First-principles data

Mg₄SSe₃ [Pm3̄m] (external pressure of 12 GPa) was studied in HSE06, where its calculated energy band gap equals 3.1 eV. Within OFR2, CaYAuAg [F-43m] is found to have a calculated energy band gap of 0.0 eV. Sc₆AlN₇ [Immm] ((001)-plane biaxial strain: +1.6%) was studied in HSE06, where its calculated energy band gap equals 1.1 eV. SrCa₂SSe₂ [Immm] was studied in SCAN+rVV10, where its calculated energy band gap equals 2.5 eV. Within DD-RSH-CAM, NaSr4B3N6 [Im-3m] (on the lattice of NaBa4B3N6) is found to have a calculated energy band gap of 3.5 eV. Si₅C [P6̄m2] (under uniaxial strain of -3% in the [11̄00] direction) was studied in HSEsol, where its calculated energy band gap equals 0.0 eV. Within LDA, TaWRu₄ [Cmmm] is found to have a calculated energy band gap of 0.0 eV. Al2SiS [I-42d] (+2% uniaxial strain along [100]) was studied in HSE06, where its calculated energy band gap equals 1.8 eV. CdHg₂S₃ [Cmc2₁] was studied in HLE17, where its calculated energy band gap equals 1.0 eV. Within HSE06, LiHfRhGe [F4̄3m] is found to have a calculated energy band gap of 2.1 eV. NbSnS₂Se₂ [P3̄m1] was studied in HSE06+D3(BJ), where its calculated energy band gap equals 0.0 eV. Within LAK, ScAg₃As₂O₈ [C2/m] (external pressure of 2 GPa) is found to have a calculated energy band gap of 1.6 eV. Within SCAN, rhombohedral Al₄C₃ (under uniaxial strain of -3% in the [11̄00] direction) is found to have a calculated energy band gap of 1.2 eV. In experiments on unstrained Al4C3 (R-3m), the band gap is 2.0 eV (approximate value). PbI₂ [Cmc2₁] was studied in rVV10, where its calculated energy band gap equals 2.0 eV. Measurements on PbI2 (P-3m1) find a band gap of 2.5 eV. Within PBEsol+SOC, Hf₂CTe [R3̄m] is found to have a calculated energy band gap of 0.0 eV. MgTlO₆I [P312] was studied in HSE06, where its calculated energy band gap equals 2.0 eV.